Computed values

GGA-PBEsol run on cubic LaYAgZn [F-43m], (110) facet, 10.3 Å slab finished: surface energy = 0.95 J/m2
GGA-PBEsol run on YbCuSb [P63/mmc], neutral Cu vacancy, 24-atom cell, from the pure elements finished: formation energy = -0.08 eV
HSE run on tetragonal CaCo4In6 [I-42m], (100) facet, 9.9 Å slab finished: density of states within about 0.2 eV of the Fermi level = 0.297 states/eV per atom, spin polarisation near the Fermi level = 23.34 %, largest spin moment on one atom = 1.944 μB
GGA-PBEsol run on cubic Rb3CrH6 [Fm-3m], neutral rubidium monovacancy (12-fold site), simulation box of 40 atoms finished: net spin moment of the cell = 11 μB, largest spin moment on one atom = 2.084 μB
PET-OMat-S (machine-learned potential) run on tetragonal Ir3Co4 [I4/mmm], (101) facet, 7.9 Å slab finished: surface energy = 2.48 J/m2
r²SCAN run on cubic AuAg7 [Fm-3m], neutral interstitial oxygen, supercell size: 32 atoms, chemical potential limit: Au-rich (remark: doubtful) finished: formation energy = 0.67 eV
GGA-PBEsol run on tetragonal Sc2Mn2CSi2 [I4/mmm] finished: transverse speed of sound in a polycrystal = 4.673 km/s, elastic Debye temperature = 646.7 K
r²SCAN run on orthorhombic WMoSiGe3 [Amm2], neutral tungsten-on-molybdenum antisite defect, simulation box of 36 atoms finished: density of states within about 0.4 eV of the Fermi level = 0.180 states/eV per atom
BLYP run on rhombohedral Nb2Co3Zn2 [R-3m], (0001) facet, 6.3 Å slab (remark: doubtful: it includes the strain energy of another functional's geometry) finished: surface energy = 0.88 J/m2
LDA run on cubic UCo [I2_13], platinum dopant on a cobalt site, substituted fraction x = 1/16 finished: substitution energy = -0.18 eV
r²SCAN run on chalcopyrite MgSnSb2 finished: lattice constant a = 6.562 Å, lattice constant c = 12.92 Å
GGA-PBEsol run on Al4PAs2Sb [I-4] finished: calculated band gap = 0.96 eV